[PBE] TiVCo₂Si₂ (space group Pmn2₁): formation enthalpy = -0.70 eV per atom
[PBE+D3(BJ)] Zr₂Sn₃S₅Se₅ (space group P3m1): me* = 0.57 m_0
[HSEsol] GeSiO₄(100) slab (space group P4̄2₁m), 6.5-Å-thick slab: theoretical energy gap = 4.83 eV
[PBE] B2 MnV(110) slab, 10.1-Å-thick slab (remark: doubtful): work function φ = 4.75 eV
[PBEsol] Ni₂Zn₂SbAs (space group P4mm), neutral antisite antimony on the arsenic sublattice, supercell of 24 atoms: DOS near EF (about ±0.4 eV) = 0.389 states/eV per atom
[PBEsol] Ge5Si3 (space group P3m1), neutral Ge vacancy (site 1 of 5), 32-atom cell: average displacement of first-nearest-neighbor atoms away from the defect site = -0.327 Å, maximum atomic displacement in the host lattice = 0.492 Å
[PBE0@PBE] rock-salt ZnO (space group Fm-3m), (001) surface, 10.7 Å film: theoretical energy gap = 3.27 eV; vs experiment: bulk ZnO (P63mc): band gap 3.3 eV (298 K)
[LAK] Al₄AsP₃ (space group P4̄3m): hole effective mass (harmonic mean over directions) = 0.355 m_0, G_Hill = 54.09 GPa, Young's modulus E in the Hill approximation = 134.1 GPa, highest phonon frequency at q = 0 for the cell used in the calculation = 431.9 cm-1, mixing energy relative to AlAs and AlP in the F4̄3m structure = 7.644 meV per atom, ν (Hill average) = 0.240
[r2SCAN+rVV10] carbon (C) (space group Fmmm), isolated sheet, thickness of 5 layers: theoretical energy gap = 0.00 eV; vs experiment: C (graphene): band gap 0.5 eV (monolayer, film, epitaxial layer periodically bonded to SiC substrate, grown at 1360 C; not free-standing graphene, angle-resolved photoemission)
[PBE] Cu₂Ga₂S₃Se (space group C2), neutral copper-site vacancy, 32-atom cell, chemical potentials of the pure elements (remark: doubtful: it includes the strain energy of another functional's geometry): ΔEf = 0.50 eV
[r2SCAN+rVV10] Cs₄AgAu₃O₄ (space group Fmm2): theoretical energy gap = 1.60 eV
[PBE] tetragonal tungsten(VI) oxide (space group P4/nmm), neutral hydrogen interstitial, supercell of 32 atoms: total spin moment ms of the cell = 1 μ_B
[r²SCAN] Ti₂CoAl₃(110) slab (space group P4mm), 8.2-Å-thick slab: DOS near EF (about ±0.2 eV) = 0.832 states/eV per atom
[PBE] AuCuSn₂ (space group Imm2): DOS near EF (about ±0.2 eV) = 0.338 states/eV per atom
[PET-OMat-S (machine-learned potential)] Sc₃InN₄ (space group P4/mmm), neutral nitrogen-site vacancy (next to 6 Sc), 32-atom cell, chemical potentials of the pure elements: ΔEf = 3.78 eV
[SevenNet-0 (machine-learned potential)] InAlO₃ (space group R32): mean atomic volume = 10.9 Å³ per atom
[r²SCAN] Nb₂AsP(010) slab (space group Imm2), 11.9-Å-thick slab: γ_surf = 2.64 J m-2
[rSCAN] rhodium germanide (RhGe), (001) surface slab, ca. 10 Å thick, outermost germanium exchanged for antimony: DOS near EF (about ±0.2 eV) = 0.481 states/eV per atom
[PBE0@PBE] Li₃Ga₂AlS₆ (space group C2/m): theoretical energy gap = 3.10 eV
[MACE-MPA-0 (machine-learned potential)] NiFe(001) slab (space group C2/m), 8.5-Å-thick slab: γ_surf = 2.73 J m-2
[PBE+D3(BJ)] AlVSe₂Te₂ (space group Pm): mean interlayer spacing ⟨d⟩ = 5.928 Å
[r2SCAN+D3(BJ)] cubic boron arsenide (space group F4̄3m): B0 = 146 GPa; vs experiment: bulk modulus 148 GPa (cubic)
[PBE0@PBE] InGaAlN3 (space group P21), (100) surface, 9.8 Å film: theoretical Eg^dir = 3.203 eV
[PBEsol] MoSiC₂ (space group P4̄m2): DOS near EF (about ±0.4 eV) = 0.651 states/eV per atom